Simulation summary

formula  space group  case  theory  remark  substitution energy E_sub [eV]
NaCu3V4O12  Im-3  Ni substituting for Cu, 1 in 6  r2SCAN  -  -1.0
Ba2In2O5  Ima2  Cd substituting for In (6-fold site), 1 in 8  PET-OMat-S (machine-learned potential)  -  2.1
PtNiCu2Al6  Cm  Mn substituting for Pt, 1 in 4  PBEsol  -  1.9
CsC2O2  C2/m  N substituting for C, 1 in 16  PBEsol  -  1.8
GaMn  R-3m, no. 166  Cu-for-Mn substitution (Cu_{Mn}) (site 1 of 3), 1 in 13  PET-OMat-S (machine-learned potential)  -  0.4
CdZnTe2  P-4m2  Mn substituting for Zn, 1 in 8  PBEsol  -  0.9
Zn2Hg3Cd2Te7  P1, no. 1  Au-for-Hg substitution (Au_{Hg}) (site 3 of 3), 1 in 6  r2SCAN+D4  doubtful: it includes the strain energy of another functional's geometry  0.8
Nb5Ta3P8  Amm2, no. 38  Mo-for-Nb substitution (Mo_{Nb}) (site 3 of 4), 1 in 10  N12  -  0.7
LiZn2GaSe4  I-42m  Sn substituting for Ga, 1 in 4  PBEsol  -  1.4
TiAl3-type InPd3  I4/mmm, no. 139  Si-for-Pd substitution (Si_{Pd}) (site 2 of 2), 1 in 24  PBEsol  doubtful  0.2
FeCs4O3  P-1, no. 2  Al-for-Fe substitution (Al_{Fe}), 1 in 4  PBEsol  -  -2.4
AlAu2Mn  P4/mmm, no. 123  Re-for-Mn substitution (Re_{Mn}), 1 in 8  PET-OMat-S (machine-learned potential)  not the ground state  1.9
HfMn4In  F-43m  Ti substituting for Hf, 1 in 4  PBEsol  -  0.0
Ir3NbY2  P6_3/mmc, no. 194  Ta-for-Y substitution (Ta_{Y}), 1 in 12  r2SCAN  doubtful: it includes the strain energy of another functional's geometry  1.8
delafossite CuScO2  R-3m, no. 166  Lu-for-Sc substitution (Lu_{Sc}), 1 in 7  PBEsol  -  0.3
Al2CuY  C2/m, no. 12  Ta-for-Y substitution (Ta_{Y}) (20-fold site), 1 in 9  r2SCAN  -  2.8
Ta3B2  P4/mbm  Zr substituting for Ta (12-fold site), 1 in 24  HSE06  -  1.2
mitrofanovite Pt3Te4  -  vanadium-for-Pt substitution (next to 3 Pt and 3 Te), 1 in 12  SevenNet-l3i5 (machine-learned potential)  -  0.4
cubic titanium carbide  -  Lu-for-Ti substitution (Lu_{Ti}), 1 in 16  r2SCAN  -  2.1
Zr4N  Pm-3m, no. 221  S-for-N substitution (S_{N}), 1 in 8  LDA  doubtful: it includes the strain energy of another functional's geometry  1.1
black P  Cmce  C substituting for P, 1 in 24  PET-MAD-S 1.6 (machine-learned potential)  doubtful: it includes the strain energy of another functional's geometry  1.6
quartz (silica)  P3_221, no. 154  Sn-for-Si substitution (Sn_{Si}), 1 in 9  r2SCAN  -  5.0
Ag2Sn3Se8  C2/m  In substituting for Sn (site 2 of 2), 1 in 6  LDA  doubtful: it includes the strain energy of another functional's geometry  0.2
calcium fluoride (CaF2)  Fm-3m, no. 225  Hf-for-Ca substitution (Hf_{Ca}), 1 in 8  r2SCAN+D3(BJ)-ATM  -  5.5